mBJ predicts that Li3P3Y2 [R-3m] has a calculated excess of the least direct gap over the band gap in mBJ of 0.93 eV.
mBJ predicts that AcCl2O2Y [Imma] has a calculated excess of the least direct gap over the band gap in mBJ of 0.11 eV.
mBJ predicts that Ba3Bi3La [R3c] has a calculated excess of the least direct gap over the band gap in mBJ of 0.00 eV.
mBJ predicts that Cd2CsLaTe4 [P3m1] has a calculated excess of the least direct gap over the band gap in mBJ of 0.00 eV.
mBJ predicts that NaLi3MoO5 [P-1] has a calculated excess of the least direct gap over the band gap in mBJ of 0.02 eV.
mBJ gives Ca2Ga3InP4 [P3m1] a calculated excess of the least direct gap over the band gap in mBJ of 0.97 eV.
mBJ gives IrSiTe3 [R-3] a calculated excess of the least direct gap over the band gap in mBJ of 0.16 eV.
mBJ gives Se2TlY [R-3m] a calculated excess of the least direct gap over the band gap in mBJ of 0.73 eV.
mBJ predicts that CsLuO8Rb2Ta2 [P-3m1] has a calculated excess of the least direct gap over the band gap in mBJ of 0.00 eV.
mBJ predicts that CsLaRhH5 [P4/nmm] has a calculated excess of the least direct gap over the band gap in mBJ of 0.00 eV.
mBJ predicts that AsLaP4 [P-1] has a calculated excess of the least direct gap over the band gap in mBJ of 0.61 eV.
mBJ predicts that AlAuHf [F-43m] has a calculated excess of the least direct gap over the band gap in mBJ of 0.16 eV.
mBJ gives AlNaS2 [R-3m] a calculated excess of the least direct gap over the band gap in mBJ of 0.48 eV.
mBJ predicts that half-Heusler RhSnTa has a calculated excess of the least direct gap over the band gap in mBJ of 0.37 eV.